First-principles data

Crystal; Symmetry; Theory; Shear sound speed (polycrystalline) [km/s]; θD from the mean sound velocity [K]
monoclinic Hf₄LuYC₃N₃; P2/m, no. 10; SevenNet-l3i5 (machine-learned potential); 3.421; 480.5
orthorhombic ordered Ti₄Si₀.₅Ge₀.₅C₂S; Imm2, no. 44; SevenNet-l3i5 (machine-learned potential); 4.298; 608.2